MnGa₂MoO₆ [#15] was studied in r²SCAN+U, where its rms displacement at 298 K (Mo, a) equals 0.064 Å, its rms displacement at 298 K (Mo, b) equals 0.059 Å, its rms displacement at 298 K (Mo, c) equals 0.058 Å, its rms displacement at 298 K (O, a) equals 0.085 Å, its rms displacement at 298 K (O, b) equals 0.081 Å and its rms displacement at 298 K (O, c) equals 0.077 Å.
Within r2SCAN meta-GGA, GdY15O24 [C2] is found to have a rms displacement at 298 K (O, a) of 0.075 Å, a rms displacement at 298 K (O, b) of 0.075 Å and a rms displacement at 298 K (O, c) of 0.075 Å.
BaAgSeF [#129] was studied in r2SCAN meta-GGA, where its rms displacement at 298 K (Ag, c) equals 0.142 Å, its rms displacement at 298 K (Ag, perpendicular to c) equals 0.158 Å, its rms displacement at 298 K (Ba, c) equals 0.108 Å, its rms displacement at 298 K (Ba, perpendicular to c) equals 0.095 Å, its rms displacement at 298 K (Se, c) equals 0.117 Å and its rms displacement at 298 K (Se, perpendicular to c) equals 0.104 Å.
AgAuGa2Te4 [I-4] was studied in r²SCAN+rVV10, where its rms displacement at 298 K (Ag, c) equals 0.172 Å, its rms displacement at 298 K (Ag, perpendicular to c) equals 0.174 Å, its rms displacement at 298 K (Au, c) equals 0.192 Å, its rms displacement at 298 K (Au, perpendicular to c) equals 0.203 Å, its rms displacement at 298 K (Ga, c) equals 0.121 Å and its rms displacement at 298 K (Ga, perpendicular to c) equals 0.122 Å.